We ran r2SCAN+U on Ca16 Cr1 Mo15 O48 (#2) and found that its magnetization M is 0.0 Bohr magnetons per atom.
When interstitial Fe in NaPrSe2 (R-3m) is calculated with r2SCAN+rVV10 (remark: may include the filling of a band), the Fe binding energy (one added atom) is -2.77 eV.